DFT results

Formula	Symmetry	Case	Theory	Energy of substitution [eV]
zinc-blende AlAs	F-43m	Li substituting for Al, 1 in 16	r²SCAN	2.29